Computed values

Formula & Functional & Remark & φ$_{Bn}$ [eV] & φ$_{Bp}$ [eV] \\
\hline
Ca$_{3}$PN (110) (Pm-3m) covered by TiAl (110) (P4/mmm) & r2SCAN+rVV10 with HSE06 band edges & this method failed a lab check: a barrier's change between two metals on one substrate & 1.59 & 0.0323 \\
InBO$_{3}$ (10-11) (R-3c) covered by MoO$_{2}$ (100) (P4$_{2}$/mnm) & r2SCAN+rVV10 with HSE06 band edges & this method failed a lab check: a barrier's change between two metals on one substrate & 2.12 & 2.64 \\
1L SnSe in contact with Bi (0001) & r2SCAN+rVV10 with HSE06 band edges & this method failed a lab check: a barrier's change between two contacts, against spectra & 0.798 & 0.747 \\
Cu$_{2}$SiSe$_{3}$ (010) (Cc) covered by Ag$_{3}$Sn (100) (Pmmn) & r2SCAN+rVV10 with HSE06 band edges & this method failed a lab check: a barrier's change between two metals on one substrate & 0.789 & 0.624 \\
Fm-3m CoSi2(111) on P42/mnm SnO2(100) & r2SCAN+rVV10 with HSE06 band edges & this method failed a lab check: a barrier's change between two metals on one substrate & 0.00736 & 2.85 \\
Ca$_{2}$SnO$_{4}$ (010) (Pbam) covered by TiAl$_{3}$ (101) (I4/mmm) & r2SCAN+rVV10 with HSE06 band edges & this method failed a lab check: a barrier's change between two metals on one substrate & 0.404 & 4.07 \\
LaCuO$_{2}$ (01-12) (R-3m) covered by Pd (100) (Fm-3m) & r2SCAN+rVV10 with HSE06 band edges & this method failed a lab check: a barrier's change between two metals on one substrate & 2.09 & 1.73 \\
ZnGa$_{2}$O$_{4}$ (100) (Fd-3m) covered by MoN (10-10) (P6$_{3}$mc) & r2SCAN+rVV10 with HSE06 band edges & this method failed a lab check: a barrier's change between two metals on one substrate & -0.268 & 4.69 \\